First-principles data

Ti5Ge3N (P63/mcm)
functional: r²SCAN
elastic constant (C11): 323 GPa
elastic constant (C12): 96.2 GPa
elastic constant (C13): 73.6 GPa
elastic constant (C33): 307 GPa
elastic constant (C44): 105 GPa

Ba-Ca-Mg compound Ba8Ca2Mg (C2/m, no. 12)
functional: r²SCAN
elastic constant (C11): 19.5 GPa
elastic constant (C12): 2.9 GPa
elastic constant (C13): 7.3 GPa
elastic constant (C22): 23.8 GPa
elastic constant (C23): 5.2 GPa
elastic constant (C33): 17.5 GPa

TaFeIrGa (F-43m)
functional: r²SCAN
elastic constant (C11): 285 GPa
elastic constant (C12): 195 GPa
elastic constant (C44): 119 GPa

calcium scandium molybdenum oxide Ca2ScMoO6 (C2/m, no. 12)
functional: r2SCAN+U
elastic constant (C44): 73.5 GPa
elastic constant (C55): 108 GPa
elastic constant (C66): 73.9 GPa
elastic constant (C15): -2.2 GPa
elastic constant (C25): -22.7 GPa
elastic constant (C35): -13.5 GPa

Sn3AsTeS (P21/m)
functional: r2SCAN+rVV10
elastic constant (C46): -0.9 GPa

CsAgAlF6 (Pnma)
functional: r²SCAN
elastic constant (C44): 5.3 GPa
elastic constant (C55): 17.6 GPa
elastic constant (C66): 6.3 GPa

lanthanum iridium sulfide La6IrS5 (C2/m, no. 12)
functional: r2SCAN+rVV10
elastic constant (C44): 42.8 GPa
elastic constant (C55): 46.1 GPa
elastic constant (C66): 34.4 GPa
elastic constant (C15): -9.5 GPa
elastic constant (C25): 12.1 GPa
elastic constant (C35): 1.0 GPa

Y2NiRuAl4 (Amm2)
functional: r²SCAN
elastic constant (C11): 162 GPa
elastic constant (C12): 91.4 GPa
elastic constant (C13): 53.9 GPa
elastic constant (C22): 179 GPa
elastic constant (C23): 62.6 GPa
elastic constant (C33): 120 GPa

GaN3OSr4 (Pbca, no. 61)
functional: r²SCAN
elastic constant (C44): 49.0 GPa
elastic constant (C55): 62.0 GPa
elastic constant (C66): 26.5 GPa

Ti-Cu-Al compound Ti3Cu2Al4 (C2/m, no. 12)
functional: r²SCAN
elastic constant (C44): 97.5 GPa
elastic constant (C55): 81.8 GPa
elastic constant (C66): 88.1 GPa
elastic constant (C15): -9.0 GPa
elastic constant (C25): -4.4 GPa
elastic constant (C35): -11.4 GPa

Br5P (Pbcm, no. 57)
functional: r2SCAN+rVV10
elastic constant (C11): 18.8 GPa
elastic constant (C12): 9.7 GPa
elastic constant (C13): 6.0 GPa
elastic constant (C22): 17.8 GPa
elastic constant (C23): 9.8 GPa
elastic constant (C33): 11.8 GPa

BKMgO3 (P213, no. 198)
functional: r²SCAN
elastic constant (C11): 91.8 GPa
elastic constant (C12): 47.2 GPa
elastic constant (C44): 28.9 GPa